Simulation summary

## O vacancy near the interface of an amorphous HfO2 layer on a WSe2 monolayer, 2.0 Å from interface 1 on the amorphous HfO2 side
r2SCAN+rVV10 results
remark: one site in one model; one charge is only metastable; the defect moves or rebonds away from this site; includes a wider rearrangement of the stack; a lower structure may be missing; the same calculation in HSE06 missed its lab check
E_t − E_V (+2/+1, ML WSe2): 1.64 eV
E_t − E_V (+2/0, ML WSe2): 1.52 eV